Computed values

Cd4HgF10 (No. 166) by DFT-r2SCAN -> field gradient Vzz (Hg) 1.67 ×10²¹ V/m², field gradient's asymmetry (Hg) 0.00, quadrupole coupling size (Hg) 15.6 MHz, highest NQR line (Hg) 7.82 MHz
IrGaYO6 (No. 163) by DFT-r2SCAN -> field gradient Vzz (Ir) 3.41 ×10²¹ V/m², field gradient's asymmetry (Ir) 0.36, quadrupole coupling size (Ir) 67.4 MHz, highest NQR line (Ir) 34.4 MHz